DFT results

Crystal & Symmetry & System & Method & Specific surface energy [J m-2] \\
\hline
trigonal TiFeS₂ & P3̄m1, No. 164 & (101̄0)-oriented surface, thickness t = 8.7 Å & GGA-PBE & 0.6 \\
orthorhombic nickel monoaluminide (NiAl) & Pmmn, No. 59 & (001)-oriented surface, thickness t = 20.4 Å & GGA-PBE & 1.2 \\